DFT results

r²SCAN predicts that Al$_2$CuBa [R3m] has a mean Ba Bader volume of 31.8 Å³, a mean Cu Bader volume of 26.3 Å³ and a mean Al Bader volume of 20.8 Å³.
r²SCAN gives LiNiNpS3 [P21/m] a mean Li Bader volume of 4.1 Å³, a mean Ni Bader volume of 12.6 Å³, a mean Np Bader volume of 19.8 Å³ and a mean S Bader volume of 30.2 Å³.
r²SCAN+rVV10 gives Hg3BeTe4 [I-42m] a mean Hg Bader volume of 29.2 Å³, a mean Be Bader volume of 3.1 Å³ and a mean Te Bader volume of 39.5 Å³.
r²SCAN predicts that GaInMgS$_4$ [I-4] has a mean Mg Bader volume of 6.4 Å³, a mean In Bader volume of 18.9 Å³, a mean Ga Bader volume of 12.6 Å³ and a mean S Bader volume of 31.8 Å³.
r²SCAN predicts that CuK$_6$F$_{12}$ [R-3] has a mean K Bader volume of 19.4 Å³, a mean Cu Bader volume of 7.2 Å³ and a mean F Bader volume of 16.5 Å³.
r²SCAN predicts that SnScAgSe$_3$ [Cmcm] has a mean Ag Bader volume of 22.9 Å³, a mean Sc Bader volume of 10.9 Å³, a mean Sn Bader volume of 23.3 Å³ and a mean Se Bader volume of 31.2 Å³.
r²SCAN predicts that La6MgRu2 [C2/m] has a mean La Bader volume of 29.2 Å³, a mean Mg Bader volume of 37.8 Å³ and a mean Ru Bader volume of 26.7 Å³.
r²SCAN predicts that Pd$_7$ScGe$_2$ [I4/mmm] has a mean Sc Bader volume of 10.0 Å³, a mean Pd Bader volume of 17.9 Å³ and a mean Ge Bader volume of 12.9 Å³.
r²SCAN predicts that CoMoB [Pnma] has a mean Mo Bader volume of 12.1 Å³, a mean Co Bader volume of 9.7 Å³ and a mean B Bader volume of 8.3 Å³.
r²SCAN predicts that InTiZr$_2$N [P4/mmm] has a mean Zr Bader volume of 16.0 Å³, a mean Ti Bader volume of 13.0 Å³, a mean In Bader volume of 28.4 Å³ and a mean N Bader volume of 12.4 Å³.
r²SCAN predicts that CaZr2Ir2 [I4/mmm] has a mean Ca Bader volume of 14.8 Å³, a mean Zr Bader volume of 15.7 Å³ and a mean Ir Bader volume of 32.9 Å³.
r²SCAN predicts that Au2Zn2Bi [I4/mmm] has a mean Au Bader volume of 22.9 Å³, a mean Zn Bader volume of 13.5 Å³ and a mean Bi Bader volume of 24.7 Å³.
r²SCAN+rVV10 predicts that PdAgSbTe$_3$ [Pnma] has a mean Ag Bader volume of 20.8 Å³, a mean Pd Bader volume of 19.4 Å³, a mean Sb Bader volume of 26.4 Å³ and a mean Te Bader volume of 31.0 Å³.
r²SCAN gives Zr$_4$O$_5$N$_2$ [P1] a mean Zr Bader volume of 10.3 Å³, a mean O Bader volume of 12.1 Å³ and a mean N Bader volume of 14.9 Å³.
r²SCAN+rVV10 predicts that CuSe4S2Br2 [P-1] has a mean Cu Bader volume of 12.8 Å³, a mean Se Bader volume of 24.4 Å³, a mean S Bader volume of 25.5 Å³ and a mean Br Bader volume of 32.3 Å³.
r²SCAN gives Ag$_8$TeCl$_6$ [R-3] a mean Ag Bader volume of 20.4 Å³, a mean Te Bader volume of 28.7 Å³ and a mean Cl Bader volume of 25.4 Å³.
r²SCAN predicts that Zn$_2$Cu$_2$Sr [C2/c] has a mean Sr Bader volume of 20.0 Å³, a mean Cu Bader volume of 18.0 Å³ and a mean Zn Bader volume of 20.8 Å³.
r²SCAN predicts that Pd$_2$Eu$_3$ [R-3] has a mean Eu Bader volume of 24.7 Å³ and a mean Pd Bader volume of 32.0 Å³.
r²SCAN gives Y6Mg2C [C2/m] a mean Y Bader volume of 23.6 Å³, a mean Mg Bader volume of 40.2 Å³ and a mean C Bader volume of 20.8 Å³.
r²SCAN predicts that NbHfB$_4$ [Immm] has a mean Hf Bader volume of 11.0 Å³, a mean Nb Bader volume of 11.9 Å³ and a mean B Bader volume of 8.6 Å³.
r²SCAN+U predicts that triclinic Fe2Co2CaBaO7 [No. 1] has a mean Ba Bader volume of 25.0 Å³, a mean Ca Bader volume of 11.7 Å³, a mean Co Bader volume of 11.0 Å³, a mean Fe Bader volume of 9.5 Å³ and a mean O Bader volume of 14.7 Å³.
r²SCAN+rVV10 gives C32H40Cl4N2Pd [P-1] a mean N Bader volume of 7.2 Å³, a mean H Bader volume of 6.1 Å³, a mean Pd Bader volume of 19.1 Å³, a mean C Bader volume of 10.5 Å³ and a mean Cl Bader volume of 31.1 Å³.
r²SCAN gives B1 indium nitride a mean In Bader volume of 12.2 Å³ and a mean N Bader volume of 13.0 Å³.
r²SCAN gives Ca$_4$SiP [P4/mmm] a mean Ca Bader volume of 16.6 Å³, a mean Si Bader volume of 56.5 Å³ and a mean P Bader volume of 47.3 Å³.
r²SCAN+rVV10 gives C$_{13}$HF$_9$N$_2$ [P-1] a mean C Bader volume of 8.0 Å³, a mean H Bader volume of 2.5 Å³, a mean N Bader volume of 12.5 Å³ and a mean F Bader volume of 15.2 Å³.
r²SCAN predicts that Co$_2$Si$_3$ [P-3m1] has a mean Co Bader volume of 11.9 Å³ and a mean Si Bader volume of 11.3 Å³.
r²SCAN gives InZr$_2$N [Cmcm] a mean Zr Bader volume of 15.4 Å³, a mean In Bader volume of 25.7 Å³ and a mean N Bader volume of 12.4 Å³.
r²SCAN predicts that MoBa$_3$O$_6$ [P2$_1$/c] has a mean Ba Bader volume of 23.7 Å³, a mean Mo Bader volume of 8.5 Å³ and a mean O Bader volume of 14.9 Å³.
r²SCAN+rVV10 predicts that C6H13O3P [P21/m] has a mean C Bader volume of 8.4 Å³, a mean H Bader volume of 6.0 Å³, a mean P Bader volume of 3.5 Å³ and a mean O Bader volume of 17.7 Å³.
r²SCAN+rVV10 predicts that LaLi$_2$KI$_6$ [R3] has a mean K Bader volume of 22.4 Å³, a mean Li Bader volume of 4.4 Å³, a mean La Bader volume of 23.7 Å³ and a mean I Bader volume of 53.5 Å³.
r²SCAN gives Ra3SrCa2W2O12 [R3] a mean Ra Bader volume of 25.3 Å³, a mean Sr Bader volume of 17.9 Å³, a mean Ca Bader volume of 11.0 Å³, a mean W Bader volume of 8.5 Å³ and a mean O Bader volume of 14.0 Å³.
r²SCAN gives SnRhRuNb [I-4m2] a mean Nb Bader volume of 13.2 Å³, a mean Ru Bader volume of 17.6 Å³, a mean Rh Bader volume of 17.3 Å³ and a mean Sn Bader volume of 16.2 Å³.